Relaxed structures from a DFT study of an O vacancy near the interface of Al2SiO5 on GaN(0001)

They can include metastable forms and reference structures, such as a clean host or a free molecule. Learned potentials proposed many of the starting structures, and made any amorphous part.

A periodic cell (Al30Ga75H4N75O75Si15, charge +2), relaxed in r2SCAN:
274
Lattice="11.4785 0 0 -0.4415 11.47 0 0.5053 -0.5656 23.5528" pbc="T T T"
N 5.792 3.212 0.017
N 4.951 6.231 0.02
N 10.336 7.832 0.017
N 1.03 10.136 0.002
N 3.607 0.91 0.06
N 0.459 1.657 0.055
N 2.703 3.927 0.076
N 8.092 5.541 0.1
N 9.399 10.863 0.08
Ga 6.665 6.829 0.534
Ga 3.716 7.521 0.491
Ga 5.9 9.844 0.533
Ga 8.455 0.694 0.577
Ga 5.395 1.429 0.64
Ga 7.585 3.733 0.629
Ga 9.885 6 0.637
Ga 0.632 8.338 0.645
Ga 2.853 10.543 0.59
Ga 2.245 2.166 0.708
Ga 10.669 2.988 0.659
Ga 4.484 4.536 0.65
Ga 1.447 5.247 0.655
Ga 8.938 9.066 0.698
Ga -0.32 11.369 0.723
N 8.487 0.676 2.529
N 6.737 6.807 2.537
N 3.616 7.575 2.493
N 5.854 9.862 2.504
N 2.777 10.602 2.536
N 5.4 1.429 2.568
N 2.293 2.179 2.623
N 10.691 2.974 2.591
N 7.605 3.731 2.559
N 4.505 4.479 2.6
N 1.441 5.288 2.579
N 9.842 6.036 2.568
N 0.581 8.323 2.558
N 8.961 9.085 2.609
N -0.328 11.363 2.629
Ga 4.958 6.294 3.142
Ga 6.727 0.155 3.203
Ga 3.638 0.909 3.229
Ga 8.919 2.459 3.212
Ga 5.834 3.225 3.212
Ga 2.753 3.98 3.229
Ga 11.151 4.761 3.225
Ga 8.046 5.538 3.184
Ga 1.906 7.06 3.229
Ga 10.289 7.813 3.227
Ga 7.163 8.574 3.189
Ga 4.097 9.328 3.183
Ga 1.023 10.103 3.236
Ga 9.368 10.877 3.234
Ga 0.53 1.689 3.261
N 8.056 5.526 5.136
N 4.948 6.293 5.113
N 7.166 8.591 5.141
N 4.078 9.346 5.14
N 6.728 0.169 5.152
N 3.628 0.923 5.173
N 0.541 1.688 5.198
N 8.931 2.459 5.151
N 5.838 3.229 5.154
N 2.74 3.982 5.171
N 11.15 4.755 5.16
N 1.877 7.058 5.168
N 10.283 7.827 5.166
N 1 10.113 5.177
N 9.378 10.882 5.171
Ga 11.585 -0.098 5.835
Ga 8.493 0.681 5.801
Ga 5.396 1.448 5.787
Ga 2.31 2.204 5.829
Ga 10.695 2.974 5.797
Ga 7.606 3.739 5.774
Ga 4.51 4.516 5.776
Ga 1.435 5.273 5.803
Ga 9.825 6.037 5.776
Ga 6.709 6.798 5.753
Ga 3.648 7.563 5.798
Ga 0.568 8.336 5.83
Ga 8.933 9.091 5.786
Ga 5.836 9.853 5.794
Ga 2.763 10.609 5.83
N 8.501 0.685 7.748
N 5.382 1.461 7.73
N 10.7 2.977 7.74
N 7.604 3.735 7.722
N 4.495 4.515 7.729
N 1.433 5.28 7.746
N 9.836 6.044 7.719
N 6.702 6.797 7.702
N 3.637 7.563 7.747
N 8.936 9.093 7.734
N 5.824 9.86 7.747
N 11.576 -0.097 7.799
N 2.303 2.207 7.792
N 0.576 8.358 7.784
N 2.751 10.614 7.79
Ga 6.715 0.192 8.333
Ga 5.821 3.252 8.348
Ga 8.051 5.54 8.292
Ga 7.164 8.574 8.341
Ga 3.639 0.925 8.408
Ga 0.521 1.699 8.4
Ga 8.939 2.477 8.37
Ga 2.742 4.011 8.402
Ga 11.154 4.758 8.358
Ga 4.945 6.285 8.388
Ga 1.885 7.052 8.41
Ga 10.279 7.833 8.357
Ga 4.064 9.325 8.431
Ga 9.355 10.863 8.414
Ga 0.997 10.137 8.477
N 8.07 5.559 10.218
N 6.703 0.222 10.26
N 8.945 2.496 10.334
N 5.811 3.275 10.3
N 11.157 4.754 10.306
N 4.938 6.268 10.348
N 10.309 7.84 10.3
N 7.158 8.565 10.276
N 3.637 0.925 10.378
N 0.497 1.702 10.366
N 2.716 4.016 10.378
N 1.881 7.045 10.355
N 4.058 9.301 10.398
N 9.316 10.857 10.394
N 0.991 10.176 10.502
Ga 7.597 3.808 10.822
Ga 9.835 6.058 10.809
Ga 5.85 9.871 10.848
Ga 8.44 0.71 10.918
Ga 5.404 1.475 10.906
Ga 2.281 2.208 10.884
Ga 6.717 6.786 10.866
Ga 11.492 -0.058 11.032
Ga 10.693 3.016 10.994
Ga 4.487 4.517 11.01
Ga 1.391 5.294 11.019
Ga 0.581 8.333 10.954
Ga 8.907 9.027 10.997
Ga 3.637 7.513 11.103
Ga 2.823 10.614 11.126
H 9.023 8.723 12.508
O 9.787 5.785 12.644
O 6.125 10.2 12.569
O 7.585 3.859 12.688
O 6.854 6.453 12.667
O 8.34 1.052 12.793
O 5.471 1.827 12.779
O 2.248 2.054 12.758
O 0.976 8.231 12.791
O 11.1 0.368 12.887
O 11.095 3.173 12.911
O 4.135 4.187 12.88
O 1.06 5.48 12.938
O 3.561 7.043 12.888
O 3.334 10.611 12.918
Al 7.136 2.262 13.348
Al 8.216 5.455 13.437
Al 0.61 1.785 13.521
Al 3.885 2.283 13.543
Al 10.966 4.845 13.601
Al 2.108 6.69 13.743
Al 9.523 0.187 13.825
Si 6.47 10.06 14.086
O 8.169 10.1 14.145
Si 0.604 8.912 14.21
Al 6.344 7.054 14.267
Si 4.245 4.812 14.405
Si 2.878 10.901 14.415
O 1.33 10.329 14.458
O 8.136 6.977 14.642
O 10.554 8.877 14.595
O 9.182 4.502 14.656
O 5.993 8.655 14.703
O 3.535 1.008 14.766
O 5.514 5.647 14.829
Al 8.87 8.584 14.797
O 6.409 -0.24 15.039
O 7.281 2.453 15.012
O 4.146 3.285 15.067
O 2.878 5.476 15.096
O 1.342 7.687 15.112
O 0.847 1.682 15.188
O 9.785 0.772 15.386
O 11.232 5.471 15.489
O 3.527 10.312 15.861
Si 9.763 4.855 16.098
Al 0.434 6.869 16.426
Al 3.783 2.209 16.501
Si 6.741 2.488 16.469
O 8.581 8.871 16.529
Al 5.168 11.06 16.564
Al 1.095 0.909 16.65
O 5.428 1.49 16.75
Al 9.534 1.455 16.88
O 10.013 3.396 16.864
Al 2.602 4.862 16.863
O 1.469 3.56 17.001
O 6.537 3.96 17.029
O 0.771 10.618 16.987
O 9.326 6.005 17.11
O 2.741 1.008 17.323
O 7.862 1.729 17.446
O 11.169 8.102 17.412
Al 2.657 10.648 17.45
O 3.894 3.823 17.575
O 1.64 6.229 17.555
O 6.522 10.203 17.571
O 6.702 7.106 17.68
Al 8.404 7.381 17.676
Al 11.523 3.283 17.832
O 4.055 6.96 17.807
Si 8.119 9.861 17.773
O 11.269 1.442 17.935
O 9.42 -0.208 18.005
Si 0.365 9.411 18.026
O 4.245 10.792 18.2
O 1.986 9.046 18.319
Al 5.456 4.035 18.386
Si 5.433 7.084 18.617
Al 2.573 7.363 18.6
O 8.39 8.733 18.899
Al 10.688 0.139 19.227
Al 7.404 1.716 19.205
O 11.066 4.176 19.243
O 11.1 10.13 19.228
Al 5.568 10.241 19.208
O 6.08 2.764 19.395
O 5.579 5.56 19.373
O 5.175 8.445 19.602
O 7.263 0.023 19.714
O 8.95 2.51 19.713
O 8.518 5.221 19.691
Si 9.572 4.057 19.873
O 2.69 6.947 20.291
Al 6.976 5.543 20.538
O 10.617 0.869 20.891
O 6.771 7.151 21.107
O 5.353 10.411 21.126
O 1.643 -0.373 21.247
O 9.523 7.45 21.196
O 2.992 9.268 21.244
O 1.4 2.522 21.286
O 2.331 4.647 21.29
O 10.1 3.722 21.428
O 0.384 6.018 21.384
O 0.464 8.525 21.359
Al 4.629 8.82 21.444
O 8.002 10.009 21.393
Si 7.255 -0.354 21.513
O 7.429 1.498 21.502
O 4.636 2.465 21.45
O 6.941 4.108 21.502
Al 9.334 2.028 21.564
Al 0.429 4.092 21.61
Si 2.095 6.22 21.566
Al 8.019 8.241 21.596
Al 0.76 0.972 21.765
Si 6.196 2.735 21.814
Al 3.077 3.137 21.796
Si 10.94 7.358 21.843
Si 1.567 9.646 21.794
H 4.127 0.371 22.592
H 8.614 4.907 22.639
H 9.862 10.271 22.612
N 2.371 6.511 23.282
N 7.192 -0.354 23.378
N 9.428 1.902 23.447
N 4.674 8.722 23.365
N 11.712 4.171 23.515
N 7.764 8.043 23.506

A periodic cell (Al30Ga75H4N75O75Si15, charge +2), relaxed in HSE06:
274
Lattice="11.4785 0 0 -0.4415 11.47 0 0.5053 -0.5656 23.5528" pbc="T T T"
N 3.579 0.933 0.034
N 0.441 1.661 0.047
N 10.284 7.848 0.026
N 7.222 8.635 0.017
N 1.002 10.14 0.021
N 2.657 3.954 0.059
N 8.042 5.567 0.083
N 9.371 10.876 0.08
Ga 4.464 4.504 0.543
Ga 3.65 7.562 0.473
Ga 8.437 0.722 0.556
Ga 5.374 1.483 0.557
Ga 10.653 3.006 0.63
Ga 7.545 3.736 0.562
Ga 1.384 5.264 0.615
Ga 9.852 6 0.61
Ga 6.678 6.86 0.596
Ga 0.586 8.35 0.638
Ga 5.858 9.892 0.569
Ga 2.82 10.57 0.599
Ga 2.219 2.179 0.689
Ga 8.922 9.092 0.723
Ga -0.344 11.38 0.72
N 3.608 7.56 2.448
N 8.467 0.69 2.511
N 5.38 1.456 2.508
N 7.579 3.743 2.509
N 4.495 4.513 2.5
N 1.411 5.301 2.545
N 9.814 6.044 2.548
N 6.692 6.817 2.532
N 5.836 9.886 2.522
N 2.754 10.617 2.542
N 2.278 2.194 2.602
N 10.675 2.987 2.568
N 0.56 8.331 2.552
N 8.939 9.097 2.624
N -0.35 11.375 2.625
Ga 6.705 0.191 3.19
Ga 3.628 0.928 3.209
Ga 0.513 1.705 3.247
Ga 8.9 2.475 3.185
Ga 5.814 3.243 3.169
Ga 2.738 4 3.182
Ga 11.128 4.769 3.211
Ga 8.027 5.533 3.167
Ga 4.927 6.292 3.158
Ga 1.881 7.062 3.209
Ga 10.269 7.817 3.225
Ga 7.142 8.597 3.2
Ga 4.075 9.338 3.168
Ga 1 10.116 3.234
Ga 9.347 10.896 3.237
N 6.712 0.184 5.136
N 8.917 2.471 5.128
N 5.822 3.242 5.114
N 2.737 3.995 5.131
N 11.139 4.764 5.144
N 8.04 5.533 5.116
N 4.936 6.295 5.104
N 1.869 7.064 5.146
N 7.152 8.594 5.141
N 4.065 9.346 5.122
N 3.621 0.932 5.153
N 0.53 1.698 5.184
N 10.269 7.831 5.16
N 0.985 10.12 5.17
N 9.362 10.89 5.17
Ga 11.572 -0.088 5.83
Ga 8.479 0.693 5.795
Ga 5.384 1.462 5.778
Ga 2.303 2.215 5.808
Ga 10.682 2.982 5.788
Ga 7.59 3.745 5.763
Ga 4.5 4.516 5.771
Ga 1.428 5.276 5.787
Ga 9.812 6.04 5.77
Ga 6.7 6.802 5.76
Ga 3.637 7.57 5.794
Ga 0.556 8.341 5.821
Ga 8.922 9.098 5.792
Ga 5.822 9.865 5.786
Ga 2.752 10.617 5.818
N 8.495 0.691 7.738
N 5.379 1.469 7.719
N 10.696 2.981 7.73
N 7.598 3.739 7.71
N 4.497 4.515 7.718
N 1.434 5.278 7.731
N 9.83 6.042 7.707
N 6.699 6.796 7.703
N 3.641 7.565 7.734
N 8.931 9.092 7.739
N 5.82 9.867 7.734
N 11.569 -0.093 7.79
N 2.302 2.211 7.771
N 0.571 8.357 7.769
N 2.747 10.617 7.776
Ga 6.711 0.198 8.333
Ga 8.051 5.538 8.301
Ga 7.153 8.579 8.348
Ga 3.637 0.927 8.402
Ga 0.522 1.703 8.391
Ga 8.935 2.48 8.367
Ga 5.82 3.254 8.358
Ga 2.748 4.008 8.394
Ga 11.151 4.762 8.354
Ga 4.942 6.283 8.396
Ga 1.887 7.057 8.393
Ga 10.278 7.825 8.36
Ga 4.064 9.328 8.428
Ga 9.349 10.868 8.415
Ga 0.991 10.137 8.468
N 8.081 5.552 10.225
N 6.707 0.226 10.256
N 8.954 2.496 10.327
N 5.818 3.272 10.307
N 11.169 4.755 10.303
N 1.898 7.05 10.328
N 10.32 7.816 10.299
N 7.145 8.565 10.284
N 3.641 0.922 10.369
N 0.508 1.7 10.355
N 2.738 4.006 10.368
N 4.942 6.258 10.353
N 4.064 9.298 10.386
N 9.312 10.858 10.395
N 0.985 10.171 10.483
Ga 7.605 3.801 10.844
Ga 9.838 6.042 10.848
Ga 8.438 0.718 10.932
Ga 5.405 1.471 10.924
Ga 2.29 2.203 10.892
Ga 6.723 6.776 10.879
Ga 5.848 9.88 10.873
Ga 11.492 -0.059 11.027
Ga 10.704 3.01 10.983
Ga 4.499 4.509 11.041
Ga 1.425 5.298 10.969
Ga 0.593 8.325 10.953
Ga 8.911 9.016 10.984
Ga 3.644 7.514 11.11
Ga 2.818 10.605 11.111
H 9.012 8.635 12.471
O 6.014 10.304 12.591
O 7.599 3.834 12.696
O 9.805 5.687 12.693
O 6.847 6.396 12.666
O 8.338 1.077 12.806
O 5.463 1.828 12.79
O 2.253 2.063 12.762
O 1.026 8.21 12.773
O 11.102 0.378 12.88
O 11.122 3.166 12.9
O 4.152 4.165 12.93
O 1.163 5.468 12.877
O 3.584 7.045 12.894
O 3.282 10.561 12.899
Al 7.122 2.267 13.389
Al 0.622 1.775 13.524
Al 11.12 4.84 13.525
Al 8.213 5.427 13.499
Al 3.882 2.26 13.593
Al 9.518 0.175 13.817
Al 2.146 6.674 13.768
O 8.168 10.084 13.995
Si 6.482 10.072 14.069
Si 0.596 8.845 14.198
Al 6.358 7.048 14.253
Si 2.879 10.855 14.408
Si 4.274 4.789 14.453
O 10.533 8.866 14.463
O 1.357 10.232 14.503
O 8.134 7.012 14.602
O 5.982 8.656 14.637
O 3.516 0.954 14.738
Al 8.865 8.604 14.794
O 8.877 4.494 14.86
O 5.544 5.634 14.856
O 6.511 -0.264 15.114
O 7.113 2.506 15.056
O 4.134 3.269 15.144
O 2.921 5.477 15.132
O 1.222 7.571 15.098
O 0.819 1.694 15.196
O 11.233 5.316 15.325
O 9.739 0.774 15.381
O 3.578 10.301 15.854
Si 9.798 4.816 16.078
Al 0.202 6.795 16.439
O 8.66 9.138 16.396
Al 1.152 0.939 16.644
Si 6.741 2.485 16.556
Al 5.216 11.024 16.596
Al 3.821 2.296 16.662
O 5.437 1.49 16.853
Al 2.656 4.913 16.93
Al 9.538 1.232 16.956
O 10.069 3.469 16.983
O 9.684 6.15 17.02
O 0.84 10.664 16.988
O 1.576 3.528 17.071
O 2.781 1.036 17.349
O 6.588 3.877 17.317
O 11.23 8.18 17.393
Al 2.702 10.667 17.422
O 7.881 1.668 17.47
O 1.541 6.212 17.515
O 3.962 3.851 17.723
O 6.542 10.059 17.663
O 4.015 6.755 17.826
Si 8.157 9.665 17.769
O 11.263 1.395 17.922
Al 11.59 3.254 17.862
O 6.735 6.745 17.978
Si 0.44 9.447 18.004
O 9.397 -0.312 18.13
O 4.27 10.807 18.197
Al 8.481 6.77 18.28
O 2.057 9.06 18.28
Al 2.514 7.34 18.527
Al 5.484 4.069 18.645
Si 5.353 6.972 18.719
O 8.462 8.488 18.844
Al 10.721 0.097 19.247
Al 7.482 1.687 19.235
Al 5.547 10.181 19.204
O 11.214 10.152 19.241
O 11.245 4.027 19.408
O 8.827 5.371 19.382
O 5.062 8.412 19.501
O 7.187 0.03 19.735
O 8.991 2.563 19.659
O 6.18 2.758 19.683
Si 9.636 4.094 19.805
O 5.302 5.584 19.753
O 2.536 6.942 20.224
O 10.632 0.873 20.889
O 5.357 10.345 21.118
O 1.72 -0.385 21.282
O 1.372 2.509 21.278
O 2.212 4.681 21.276
O 9.369 7.452 21.28
O 3.009 9.129 21.349
O 4.561 2.67 21.399
O 9.987 3.802 21.419
O 0.268 6.066 21.371
O 6.294 7.492 21.396
O 0.377 8.563 21.401
O 7.986 10.012 21.365
Si 7.238 -0.346 21.479
O 7.509 1.538 21.453
Al 9.346 2.062 21.542
Si 6.196 2.823 21.539
Al 0.358 4.092 21.483
O 6.903 4.295 21.476
Al 5.962 5.75 21.49
Si 1.966 6.26 21.527
Al 4.713 8.74 21.492
Al 7.887 8.287 21.69
Al 0.78 0.947 21.757
Al 2.98 3.183 21.784
Si 1.579 9.61 21.813
Si 10.835 7.394 21.853
H 4.062 0.363 22.568
H 8.548 4.957 22.62
H 9.841 10.271 22.615
N 2.321 6.529 23.248
N 7.175 -0.329 23.344
N 5.421 5.704 23.343
N 9.422 1.923 23.428
N 6.28 2.677 23.405
N 4.644 8.758 23.439
N 11.666 4.182 23.453

A periodic cell (Al30Ga75H4N75O75Si15, charge +1, net moment 1 μB), relaxed in HSE06:
274
Lattice="11.4785 0 0 -0.4415 11.47 0 0.5053 -0.5656 23.5528" pbc="T T T"
N 3.588 0.923 0.029
N 10.292 7.837 0.047
N 7.226 8.586 0.024
N 0.994 10.133 0.039
N 0.462 1.657 0.058
N 2.684 3.948 0.086
N 8.063 5.55 0.076
N 9.375 10.861 0.071
Ga 8.462 0.726 0.506
Ga 5.386 1.495 0.5
Ga 3.635 7.548 0.528
Ga 10.682 3.003 0.642
Ga 7.569 3.728 0.556
Ga 4.49 4.502 0.577
Ga 1.412 5.272 0.636
Ga 9.863 5.995 0.615
Ga 6.675 6.813 0.611
Ga 5.854 9.836 0.558
Ga 2.818 10.562 0.602
Ga 2.237 2.178 0.697
Ga 0.587 8.338 0.663
Ga 8.924 9.073 0.715
Ga -0.342 11.376 0.721
N 8.471 0.686 2.479
N 5.395 1.444 2.474
N 7.595 3.736 2.514
N 4.505 4.499 2.538
N 3.611 7.56 2.508
N 5.845 9.878 2.515
N 2.289 2.187 2.614
N 10.688 2.981 2.583
N 1.423 5.293 2.573
N 9.821 6.037 2.56
N 6.707 6.804 2.56
N 0.561 8.329 2.581
N 8.941 9.092 2.623
N 2.756 10.615 2.552
N -0.349 11.374 2.631
Ga 6.713 0.186 3.169
Ga 3.644 0.923 3.201
Ga 8.909 2.466 3.176
Ga 5.829 3.228 3.163
Ga 2.747 3.992 3.197
Ga 11.137 4.765 3.218
Ga 8.037 5.523 3.178
Ga 4.936 6.285 3.173
Ga 1.883 7.059 3.232
Ga 10.269 7.813 3.231
Ga 7.149 8.587 3.2
Ga 4.079 9.338 3.176
Ga 1.002 10.115 3.24
Ga 9.346 10.891 3.226
Ga 0.523 1.698 3.252
N 6.718 0.181 5.125
N 8.922 2.463 5.127
N 5.83 3.231 5.116
N 2.741 3.988 5.148
N 8.044 5.526 5.13
N 4.942 6.29 5.123
N 7.154 8.591 5.147
N 4.07 9.348 5.133
N 3.63 0.929 5.153
N 0.535 1.694 5.192
N 11.141 4.759 5.156
N 1.869 7.062 5.17
N 10.267 7.828 5.17
N 0.987 10.119 5.18
N 9.362 10.887 5.165
Ga 11.571 -0.091 5.83
Ga 8.48 0.689 5.792
Ga 5.391 1.455 5.778
Ga 2.309 2.208 5.811
Ga 10.685 2.976 5.789
Ga 7.595 3.737 5.763
Ga 4.508 4.509 5.772
Ga 1.43 5.271 5.795
Ga 9.814 6.036 5.775
Ga 6.705 6.799 5.766
Ga 3.641 7.567 5.797
Ga 0.554 8.34 5.826
Ga 8.922 9.097 5.794
Ga 5.828 9.865 5.786
Ga 2.755 10.617 5.82
N 8.494 0.689 7.739
N 5.381 1.463 7.723
N 10.694 2.978 7.735
N 7.598 3.734 7.714
N 4.501 4.511 7.721
N 1.434 5.276 7.738
N 9.829 6.039 7.715
N 6.702 6.797 7.713
N 3.642 7.564 7.739
N 8.928 9.094 7.744
N 5.823 9.869 7.737
N 11.565 -0.096 7.792
N 2.303 2.204 7.776
N 0.566 8.357 7.776
N 2.746 10.615 7.781
Ga 6.713 0.197 8.344
Ga 8.049 5.534 8.305
Ga 3.64 0.923 8.407
Ga 0.521 1.698 8.392
Ga 8.933 2.475 8.372
Ga 5.821 3.249 8.361
Ga 2.75 4.005 8.391
Ga 11.15 4.761 8.355
Ga 4.942 6.281 8.397
Ga 1.887 7.058 8.389
Ga 10.272 7.825 8.362
Ga 7.152 8.58 8.357
Ga 4.068 9.329 8.427
Ga 9.346 10.869 8.421
Ga 0.988 10.137 8.47
N 8.073 5.547 10.229
N 6.708 0.228 10.267
N 8.948 2.494 10.333
N 5.814 3.268 10.309
N 11.166 4.757 10.305
N 1.893 7.056 10.322
N 10.308 7.814 10.299
N 7.141 8.569 10.296
N 3.639 0.918 10.377
N 0.502 1.696 10.355
N 2.737 4.006 10.36
N 4.938 6.259 10.355
N 4.068 9.3 10.381
N 9.307 10.863 10.399
N 0.977 10.172 10.486
Ga 9.829 6.041 10.849
Ga 5.402 1.47 10.937
Ga 2.287 2.205 10.885
Ga 7.597 3.796 10.854
Ga 6.719 6.777 10.881
Ga 0.581 8.325 10.947
Ga 5.844 9.885 10.895
Ga 11.484 -0.059 11.041
Ga 8.436 0.719 10.957
Ga 10.7 3.01 10.976
Ga 4.496 4.508 11.04
Ga 1.428 5.301 10.958
Ga 8.908 9.021 10.994
Ga 3.638 7.521 11.106
Ga 2.813 10.597 11.111
H 9.026 8.67 12.483
O 6.011 10.332 12.609
O 2.236 2.087 12.748
O 7.575 3.834 12.705
O 9.794 5.678 12.695
O 6.85 6.409 12.668
O 8.338 1.09 12.829
O 5.454 1.828 12.8
O 0.968 8.193 12.763
O 11.084 0.385 12.897
O 11.109 3.168 12.883
O 4.152 4.166 12.917
O 1.177 5.465 12.861
O 3.566 7.073 12.886
O 3.286 10.48 12.887
Al 7.11 2.27 13.418
Al 0.614 1.785 13.512
Al 11.134 4.841 13.494
Al 8.198 5.432 13.503
Al 3.864 2.252 13.6
Al 2.147 6.668 13.778
Al 9.503 0.195 13.873
O 8.149 10.1 14.014
Si 6.462 10.08 14.093
Si 0.559 8.828 14.192
Al 6.355 7.048 14.262
Si 4.273 4.778 14.442
Si 2.865 10.82 14.385
O 10.503 8.873 14.49
O 1.336 10.213 14.465
O 8.127 7.032 14.612
O 5.961 8.653 14.63
O 3.462 0.918 14.669
O 5.554 5.614 14.835
Al 8.837 8.63 14.838
O 8.794 4.487 14.874
O 7.116 2.428 15.092
O 4.095 3.266 15.137
O 2.944 5.516 15.105
O 1.175 7.553 15.088
O 6.488 -0.28 15.159
O 0.783 1.724 15.186
O 11.208 5.276 15.278
O 9.72 0.771 15.451
O 3.557 10.301 15.846
Si 9.782 4.783 16.038
Al 0.126 6.779 16.434
O 8.617 9.206 16.42
Al 5.614 -0.373 16.634
Al 1.09 0.861 16.582
Si 6.687 2.459 16.587
Al 3.675 2.393 16.727
O 5.333 1.524 16.847
O 10.107 3.413 16.899
O 0.794 10.612 16.912
Al 9.495 1.346 17.002
O 1.731 3.538 16.979
Al 2.756 5.034 16.951
O 9.701 6.135 16.968
O 2.711 1.01 17.314
O 6.586 3.9 17.253
O 11.184 8.17 17.407
Al 2.667 10.663 17.397
O 7.797 1.638 17.541
O 1.484 6.209 17.457
Al 11.7 3.257 17.734
O 3.989 3.891 17.746
O 3.93 6.647 17.69
Si 8.152 9.695 17.825
O 6.54 10.121 17.765
O 11.302 1.402 17.886
O 6.709 6.737 17.858
Si 0.409 9.443 17.984
O 9.377 -0.283 18.212
Al 8.452 6.741 18.238
O 2.037 9.068 18.226
O 4.226 10.814 18.21
Al 2.466 7.346 18.447
Al 5.527 4.092 18.615
Si 5.302 6.909 18.587
O 8.452 8.448 18.829
Al 10.75 0.156 19.243
O 11.338 4.086 19.234
Al 5.458 10.09 19.217
O 11.243 10.203 19.218
O 8.86 5.327 19.29
O 4.957 8.321 19.344
Al 7.536 1.74 19.388
O 9.161 2.553 19.492
O 5.267 5.591 19.637
O 6.199 2.832 19.654
Si 9.76 4.091 19.681
O 7.125 0.08 19.958
O 2.382 6.939 20.096
O 10.681 0.9 20.901
O 5.347 10.076 21.084
O 1.754 -0.377 21.305
O 1.422 2.542 21.305
O 10.111 3.834 21.315
O 2.317 4.697 21.307
O 9.4 7.293 21.299
O 8.013 9.821 21.341
O 7.653 1.955 21.354
O 4.617 2.632 21.42
O 0.394 6.077 21.442
O 6.277 7.475 21.366
O 0.278 8.627 21.427
O 2.944 9.044 21.373
Al 9.427 2.142 21.534
Si 6.249 2.934 21.522
Al 0.454 4.166 21.542
O 6.736 4.473 21.5
Al 5.66 5.825 21.513
Si 2.19 6.303 21.534
Al 4.621 8.505 21.526
Si 6.769 10.819 21.48
Al 7.905 8.11 21.686
Al 0.823 0.973 21.76
Al 3.052 3.185 21.801
Si 1.539 9.598 21.827
Si 10.877 7.343 21.864
H 4.044 0.358 22.564
H 8.531 4.981 22.611
H 9.876 10.23 22.606
N 7.188 -0.34 23.253
N 2.332 6.524 23.335
N 9.465 1.932 23.428
N 6.312 2.695 23.418
N 11.69 4.178 23.487
N 5.425 5.712 23.472
N 4.629 8.742 23.481
